First-principles data

formula  space group  system  functional  remark  highest phonon wavenumber at q = 0 (without LO–TO splitting) [1/cm]
ZnAgLaAs2  P3m1, #156  under +3.6% shear between [1-100] and [0001]  PBEsol  without LO-TO splitting  200